orthorhombic O5TiW (Pmn2_1) by DFT (PBEsol) (remark: doubtful: it includes the strain energy of another functional's geometry) → E_form -2.5 eV per atom
orthorhombic SSe6Zn7 (Imm2) by PBEsol+D3 (remark: doubtful: it includes the strain energy of another functional's geometry) → E_form -0.6 eV per atom
monoclinic Al3In2N8Y3 (Cm) by DFT (PBEsol) (remark: doubtful: it includes the strain energy of another functional's geometry) → E_form -1.0 eV per atom
hexagonal BLuMn3Ni (P6/mmm) by DFT (PBE) → E_form -0.2 eV per atom